{"formula": "Ba3Ag5", "case": "(110) surface slab, about 9 Å thick", "xc": "HSE06", "E_vac − E_F [eV]": 2.59}
{"formula": "Ag3Al", "case": "(11-20) surface slab, about 9 Å thick, with Zn for the outermost Ag", "xc": "HSE06", "theoretical energy gap [eV]": 0.00}
{"formula": "Cs2PtF4Cl2", "sg": "I4/mmm", "xc": "PBEsol", "harmonic average of the effective mass of holes over crystal directions [m₀]": 2.378}
{"formula": "LaAg3Al", "sg": "I4mm", "case": "(100) surface, 6.4 Å film", "xc": "PBEsol", "surface formation energy [J/m²]": 1.08}
{"formula": "Hf2PSe2", "sg": "R-3m", "case": "two-dimensional crystal, 1 layer", "xc": "r²SCAN", "density of electronic states g(E) within roughly 0.2 eV on either side of the Fermi level [states/eV per atom]": 0.293}
{"formula": "Sn2MgO3", "sg": "Pmn21", "xc": "r²SCAN", "strong-absorption edge at α = 10 × 10⁴ cm⁻¹ [eV]": 2.085, "optical reflectivity at a wavelength of 589 nm [%]": 25.23, "n at 589 nm": 2.924, "extinction coefficient at 589 nm": 0.494, "n at 193 nm": 1.743, "extinction coefficient at 193 nm": 1.009}
{"formula": "TaCo2Al", "sg": "Fm-3m", "case": "Ni_Al center, 1 in 8", "xc": "MACE-MPA-0 (machine-learned potential)", "substitution energy E_sub [eV]": 1.08}
{"formula": "AgCd2TlS4", "sg": "I-42m", "case": "O_S center, 1 in 16", "xc": "DD-PBE0", "remark": "doubtful", "theoretical widest DOS gap near the Fermi level E_F [eV]": 0.885}
{"formula": "Na16Ba6N", "sg": "Im-3m", "case": "neutral Ba_i center, 46-atom cell, from the pure elements", "xc": "MACE-MPA-0 (machine-learned potential)", "remark": "doubtful: a label or description may not fit the structure that was computed", "formation energy [eV]": 0.94}
{"formula": "TiV5(100)", "sg": "Cmmm", "case": "6.4 Å film", "xc": "r2SCAN+D3(BJ)", "density of electronic states g(E) within roughly 0.2 eV on either side of the Fermi level [states/eV per atom]": 1.585}
{"formula": "CsRb3F8", "sg": "Immm", "xc": "PBEsol", "transverse acoustic velocity v_T in polycrystalline form [km/s]": 1.766, "Debye temperature Θ_D from the average sound velocity [K]": 219.1}
{"formula": "V4Cr5", "sg": "I4/mmm", "case": "(110) surface, 12.2 Å film", "xc": "r2SCAN+rVV10", "E_vac − E_F [eV]": 4.98}
{"formula": "Ta2Nb4C3", "sg": "Cm", "case": "neutral V_Ta center (site 2 of 2), 27-atom cell", "xc": "PBEsol", "density of electronic states g(E) within roughly 0.4 eV on either side of the Fermi level [states/eV per atom]": 0.522}
{"formula": "Ti3Sn", "sg": "Pm-3m", "case": "Bi_Ti center, 1 in 24", "xc": "MGGAC", "density of electronic states g(E) within roughly 0.4 eV on either side of the Fermi level [states/eV per atom]": 1.200}
{"formula": "Ca9In4", "sg": "I4/m", "case": "(101) surface, 14.7 Å film", "xc": "r²SCAN", "surface formation energy [J/m²]": 0.64}
{"formula": "Fe3Al", "sg": "Fm-3m", "case": "Re_Fe center (next to 8 Fe), 1 in 24", "xc": "r²SCAN", "substitution energy E_sub [eV]": 0.91}
{"formula": "Zn2SiO4-V", "case": "As_O center (site 1 of 4), 1 in 16", "xc": "HSE06", "theoretical widest DOS gap near the Fermi level E_F [eV]": 1.411, "theoretical gap between the highest occupied and lowest unoccupied levels [eV]": 1.411, "net spin magnetization integrated over the cell [μ_B]": 1, "maximum atom-resolved spin moment [μ_B]": 0.383, "measured": "undoped Zn2SiO4 (willemite, R-3): band gap 5.4 eV"}
{"formula": "TeAsCl", "case": "two-dimensional crystal", "xc": "HSE06", "remark": "doubtful", "electron affinity [eV]": 5.03}
{"formula": "MgScHfFe", "sg": "P4mm", "xc": "WC", "remark": "doubtful: it includes the strain energy of another functional's geometry", "formation energy [eV atom⁻¹]": -0.09}
{"formula": "K3InP2", "sg": "Ibam", "case": "Ga substituting for In, 8.33% Ga", "xc": "r2SCAN+D3(BJ)-ATM", "theoretical widest DOS gap near the Fermi level E_F [eV]": 1.298, "theoretical gap between the highest occupied and lowest unoccupied levels [eV]": 1.298}
{"formula": "RuAsO4", "sg": "I41md", "case": "neutral V_As center, 24-atom cell", "xc": "r²SCAN", "density of electronic states g(E) within roughly 0.4 eV on either side of the Fermi level [states/eV per atom]": 0.388}
{"formula": "Cu2ZnGeSe3Te", "sg": "Amm2", "xc": "HSE06", "theoretical energy gap [eV]": 0.30}
{"formula": "Sb4As2Te3Se", "sg": "Cm", "xc": "HSE06+D3(BJ)", "remark": "doubtful: it includes the strain energy of another functional's geometry", "formation energy [eV atom⁻¹]": -0.06}
{"formula": "FeCo4", "sg": "R-3m", "case": "(0001) surface, 4.0 Å film", "xc": "PBEsol+SOC", "surface formation energy [J/m²]": 2.92}
{"formula": "Y5RuAg4", "sg": "P4/mmm", "case": "(101) surface, 10.3 Å film", "xc": "BEEF-vdW", "density of electronic states g(E) within roughly 0.2 eV on either side of the Fermi level [states/eV per atom]": 0.880}
{"formula": "CsRb3Mg4P4", "sg": "I4mm", "xc": "TPSS", "remark": "doubtful: it includes the strain energy of another functional's geometry", "energy of mixing ΔE_mix (reference states: CsMgP and RbMgP, both in space group P4/nmm) [meV per atom]": 2.840}
{"formula": "WIr2Co", "sg": "Ama2", "xc": "HSE06", "remark": "doubtful", "formation energy [eV atom⁻¹]": -0.30}
{"formula": "Rb2PdCl3I", "sg": "Amm2", "xc": "LAK", "formation energy [eV atom⁻¹]": -1.63}
{"formula": "Cu9Al2Ge", "sg": "P4/mmm", "case": "neutral O interstitial, 48-atom cell, from the pure elements", "xc": "MACE-MPA-0 (machine-learned potential)", "formation energy [eV]": -1.30}
{"formula": "CaTiIr2Ge", "sg": "I-4m2", "case": "neutral V_Ti center, 25-atom cell", "xc": "r²SCAN", "avg. 1NN radial relaxation around the defect (+ outward, − inward) [Å]": -0.011, "largest displacement of a host atom [Å]": 0.135}
{"formula": "HgInPSe(11-20)", "sg": "R3m", "case": "10.5 Å film", "xc": "BEEF-vdW", "electron affinity [eV]": 4.76}
{"formula": "La6Ni4N6SbP3", "sg": "Amm2", "xc": "r²SCAN", "density of electronic states g(E) within roughly 0.4 eV on either side of the Fermi level [states/eV per atom]": 0.320, "energy of mixing ΔE_mix (reference states: La3Ni2N3P2 and La3Ni2N3Sb2, both in space group I4/mmm) [meV per atom]": 12.07}